Crystal; Space group; Case; Theory; Remark; Result
GaN; -; Mg_Ga–Cd_Ga, net spin moment: 1 μB for charge -1, 0 μB for charge -2; r2SCAN; "the pair isn't bound at some charges; such energies were too low in their lab check"; "photon energy of vertical emission on electron capture at charge -1, if radiative 1.25 eV; vertical photoionization energy for electron emission from charge state -2 1.87 eV; vertical PL energy, valence band hole captured by the defect at q = -2 0.49 eV; vertical photoionization energy for hole emission from charge state -1 1.11 eV"
formation of the [ScF3(OH)(H2O)2]⁻ anion by H⁺ release from aqueous [ScF3(H2O)3]; -; -; r²SCAN-D4/SMD//B3LYP-D4 with 12 explicit outer waters; "the same calculation in ωB97M-V/SMD missed its lab check; the method's mean absolute error on like measurements is 2.6 log units"; acidity constant pK_a at 25 °C 5.2
Ce-alloyed polar Pca2₁ ZrO2 with Ce on 12.5% of cation sites; -; in-plane cell vectors of the polar phase's (111) plane scaled by 0% biaxial strain, own orientation of lowest energy, one special quasi-random Zr28Ce4O64 cell; PBEsol; not checked against measurements; "smallest of the three pseudocubic lattice parameters 5.106 angstrom; intermediate pseudo-cubic cell parameter 5.134 angstrom; long-axis lattice parameter of the pseudocubic cell 5.285 angstrom"
Si–Ge bond oxidation by aqueous H2O2/HF in the SiH2(OH)-GeH3 cluster model of SiGe; -; multi-step oxidation pathway, 3 extra explicit waters, 1 mol L⁻¹ pre-associated etchant; ωB97M-V/SMD//B3LYP-D4; this method missed its lab check; "ΔE_elec of the reactant complex vs. separated reactants -30.2 kJ mol⁻¹; ΔE_elec of TS1 (Si–O formation, 5 H transfers) vs. separated reactants 17.2 kJ mol⁻¹; Eel(adduct intermediate) − Eel(separated reactants) -14.5 kJ mol⁻¹; electronic energy of the second transition state relative to the separated reactants (Ge-O forms, Si-Ge breaks, O-O breaks and 3 H transfers) 38.7 kJ/mol; electronic energy of the product complex relative to the isolated reactants -505.4 kJ mol⁻¹"
gaseous PdCl2(tmeda); -; name: dichloro(tetramethylethylenediamine)palladium; r²SCAN-D4//ωB97X-D3(BJ); not checked against measurements; "vertical ionisation energy (VIE) 7.78 eV; adiabatic ionization energy 7.89 eV; vertical electron affinity (VEA) 0.41 eV; EA_ad 1.14 eV; vertical detachment energy of the anion 1.98 eV"
amorphous Ga-Zn mixed oxide with a molar Ga-to-Zn ratio of 5:1; -; O atom (bonded to 3 Ga at 1.86 to 1.96 Å) (the 3rd highest in coupling of 3 such), non-defective cell, melt-quench realization 8; r²SCAN with semicore states; "such values missed their lab check; a learned potential made the glass"; electric quadrupole coupling constant C_Q of the O-17 nucleus 3.56 MHz
beta-Si3N4; P6_3/m; Mg_Si–Hf_Si, net spin moment: 1 μB for charge -1, 0 μB for charge -2; r2SCAN; such energies were too low in their lab check; "photon energy of vertical emission on electron capture at charge -1, if radiative 3.22 eV; vertical photoionization energy for hole emission from charge state -1 1.77 eV"
formation of [Cu(C10H12N2O8)]²⁻(aq) and H⁺(aq) from [Cu(C10H13N2O8)]⁻(aq); -; ligand, in any protonation state: ethylenediaminetetraacetate; ωB97M-V/C-PCM//B3LYP-D4 with no outer waters and a literature proton hydration energy; the same calculation in ωB97M-V/SMD missed its lab check; acidity constant pK_a at 25 °C 3.3